compound; functional; remark; electron barrier [eV]; hole barrier [eV]
P21/c Pt5Se4(001) on P-4m2 InGaSb2(100) [zincblende (110)]; r²SCAN+rVV10 with HSE06 band edges; this method failed a lab check: a barrier's change between two metals on one substrate; 0.17; -0.06